Computed values

We ran r²SCAN + transition-state theory on H interstitial in amorphous SnO2 (156-atom model no. 5) (remark: a learned potential made the glass; not checked against measurements) and found that its ratio of proton to deuteron diffusivity at 100 °C is 1.7, its ratio of proton to deuteron diffusivity at 200 °C is 1.6, its ratio of proton to deuteron diffusivity at 300 °C is 1.5 and its ratio of proton to deuteron diffusivity at 400 °C is 1.4.